compound & case & functional & remark & result \\
\hline
InGaZnO₄ in a low-density amorphous state at 5.24 g/cm³ & Ga atom (bonded to 3 O and 1 H; to 4 O without the defect; 1.43 Å from the defect) at an O vacancy holding one H (charge -1; as H on metal; the missing O was bonded to 2 Ga and 1 Zn; nearest metals Ga at 1.4 Å, Ga at 1.4 Å, Zn at 1.9 Å, Ga at 3.8 Å and In at 3.8 Å) & HSE06 on r²SCAN geometries & such values missed their lab check; a learned potential made the glass; metals trap two of the electrons, and in HSE06 such forms are almost never as stable as charge +1 & ⁷¹Ga quadrupolar coupling constant C_Q -12.0 MHz \\
amorphous phase of SiO₂ & reaction Si-O + H2S → Si-SH + H-O of one molecule with one Si-O bond, arithmetic mean across 3 typical bonds & r²SCAN+rVV10 & barely checked against measurements; a learned potential made the glass; probably about 0.2 eV too low, to judge by coupled cluster on molecules & ΔE‡ (relative to the separated gas molecule and glass) 1.99 eV; energy barrier relative to the most stable pre-reaction complex at the bond 2.09 eV \\